First-principles data

r2SCAN+SOC gives NdCu2BiO2Se2 (space group P4mm) a largest spin moment on one atom of 2.791 μB and a largest orbital moment on one atom, in size of 0.709 μB. DFT-HSE06 predicts that the cobalt cadmium mercury silicide Co6CdHg2Si3 (space group Cmmm) (remark: doubtful: a missing or small moment may come from starting with too little spin, or none) has a density of states within about 0.4 eV of the Fermi level of 0.342 states/eV per atom. rMS-RPBEl predicts that TiTa2Mo (space group P42/mmc) has a calculated band gap of 0.0 eV. DFT-r2SCAN predicts that Cu2CoI4 (space group Fmm2) has an onset of strong absorption (10 per μm) of 1.286 eV, a reflectance at 589 nm of 15.43 %, a refractive index at 589 nm of 2.106, a refractive index at 193 nm of 2.542 and an extinction coefficient at 193 nm of 1.088. PET-OMat-S (machine-learned potential) gives tetragonal CaTiO3 (space group I4/mcm) (-1.5% uniaxial strain along [001]) an energy relative to the unstrained cell of 2.492 meV/atom and a uniaxial stress, positive in tension of -4.635 GPa. DFT-PBEsol predicts that the strontium cobalt aluminum oxide SrCoAlO6 (space group P-31c) (remark: doubtful: two programs disagree under PBEsol) has a density of states within about 0.4 eV of the Fermi level of 0.624 states/eV per atom, a spin polarisation near the Fermi level of -75.44 % and a largest spin moment on one atom of 1.391 μB. PET-OMAD-S (machine-learned potential) gives the calcium lanthanum yttrium telluride CaLaY2Te4 (space group P2/m) a lowest optical phonon at the zone centre (negative if imaginary) of 41.28 cm⁻¹. DFT-PBEsol gives Mg4La4N4SO3 (space group Cm) (ε_biax = +1.5% in the (001) plane) a calculated smallest direct gap of 0.890 eV. DFT-HSE06 gives Al2Te3 (space group I41md) (+3.6% uniaxial strain along [110]) a calculated smallest direct gap of 2.463 eV, an energy relative to the unstrained cell of 2.574 meV/atom and a uniaxial stress, positive in tension of 0.703 GPa. Experiment gives unstrained Al2Te3 (wurtzite, P63mc) an optical gap of 2.2 eV (300 K). DFT-PBEsol gives the palladium lead arsenide Pd7PbAs2 (space group I4/mmm) (remark: doubtful) a density of states within about 0.2 eV of the Fermi level of 0.443 states/eV per atom. DFT-PBEsol predicts that vanadium digermanide (VGe2) (space group I4/mmm) (remark: doubtful: two programs disagree under PBEsol) has an extinction coefficient at 589 nm of 3.085. DFT-PBEsol predicts that the calcium gallium selenide Ca2GaSe4 (space group P2_1/c) (cell parameters taken from Ba2GaSe4) has a mean distance to the nearest neighbour of 2.557 Å and a mean distance from the Ca site to its first shell of neighbours of 3.337 Å.